| Compound | Space group | Case | Functional | Remark | Result |
|---|---|---|---|---|---|
| MnP-type ZrTe | Pnma | - | OFR2 | - | calculated band-gap energy 0.00 eV |
| tetragonal Ti₃Au | P4/mmm | - | EAM (force field) | doubtful: it relaxed to a cell whose proportions differ from the given one's by over 8% | wavenumber of the lowest-lying optical phonon at the Brillouin zone centre (negative if imaginary) 79.36 1/cm |
| orthorhombic NbAu₅ | Cmmm | uniaxial strain ∥ [001]: -0.8% | r²SCAN | without LO-TO splitting | highest optical phonon frequency at Γ 165 1/cm |
| trigonal SnSi₅C₄Ge₂ | P3m1 | - | HSE | - | calculated band-gap energy 0.00 eV |